DFT results

According to r2SCAN+rVV10, BaCa6Mg3Sn2Si6O24 (P-3) has a ΔHf of -3.08 eV per atom.
According to r2SCAN, Hf3O3N2 (Cmcm, orthorhombic) has a ΔHf of -2.96 eV per atom.
According to r2SCAN+rVV10, CuBe2AlTe4 (I-4, tetragonal) has a ΔHf of -0.42 eV per atom.
At the r2SCANh level, Ca6La6ScGa12Hf6SbO48 (R-3, rhombohedral) shows a ΔHf of -3.08 eV per atom.